Computed values

With HSE06, we obtain for Zr on Sc's site in Cu2ScInO4 (space group P-3m1) (remark: further charges may be stable) a (+1/0) thermodynamic transition level above the valence band edge of 2.04 eV and a (+1/0) thermodynamic transition level below the conduction band edge of 0.07 eV.
With r2SCAN, we obtain for the (0 0 1) face of Ca₃Ag₄Ge₄ (space group No. 71) (top layer Ca, then 2 Ag and, on the other side, top layer CaGe₂, then Ca) an avg. surface energy γs of 0.93 J m⁻² and an isotropic part of the mean tensile surface stress of 0.3 N/m.
With r2SCAN, we obtain for the (0 0 1) face of LaFe₂Ge₂ (space group No. 139) (top layer half a plane of La, then Ge) an electron work function of 2.06 eV.
With r2SCAN+rVV10 with HSE06 band edges, we obtain for an arsenic-on-sulfur antisite defect in CdIn₄As₄S (space group No. 160) (in the growth that favours it most) a defect formation energy ΔHD,q (q = 0, EF = EV) of 0.54 eV and a defect formation energy ΔHD,q (q = -1, EF = EV) of 0.58 eV.
With r2SCAN+rVV10 with HSE06 band edges, we obtain for interstitial P in Sr3In2P4 (space group Pnnm) a no. of unpaired e⁻ (charge +1) of 0.00, a no. of unpaired e⁻ (charge 0) of 1 and a no. of unpaired e⁻ (charge -1) of 0.00.
With r2SCAN with HSE06 band edges, we obtain for a lanthanum-for-calcium substitution in Ca₂TiSnSi₂O₁₀ (space group No. 2) (remark: further charges may be stable) a zero-phonon line for hole capture in charge state 0 of 3.79 eV, a lattice relaxation energy for hole capture by the 0 charge state of 1.04 eV, a mean phonon energy Eph for capture of a hole by the 0 charge state of 81 meV, a lower bound on the Huang–Rhys factor S for hole capture in charge state 0 of 12.9, a classical nonradiative hole-trapping barrier (defect charge 0 before capture) of 1.82 eV and a peak emission energy Eem for hole capture at charge 0 (if radiative) of 2.75 eV.
Calculations on a vacancy on the phosphorus sublattice in BeSiAsP (space group No. 24) with DD-RSH-CAM yield a (+1/0) thermodynamic transition level above the valence band edge of 0.90 eV, a (+1/0) thermodynamic transition level below the conduction band edge of 0.69 eV, a (0/-1) thermodynamic transition level above the valence band edge of 1.44 eV and a (0/-1) thermodynamic transition level below the conduction band edge of 0.15 eV.
Calculations on Clᵢ diffusion in bixbyite Sc₂O₃ (space group No. 206) (+1 charge state) with HSE06 yield a migration barrier in all three dimensions of 2.03 eV.